At the PBE+U level, In2Mn2Ga2O9 (space group Pbam, no. 55) shows a largest local magnetic moment (spin contribution) of 3.120 μ_B.
At the PBEsol level, Li2WO4 (space group Fd-3m, no. 227) (+2.4% biaxial strain in (001), no Poisson relaxation) shows a mean NN distance of 1.894 Å, a shortest O nearest-neighbour distance of 1.799 Å and a distance from O to its farthest first-shell neighbor of 1.799 Å.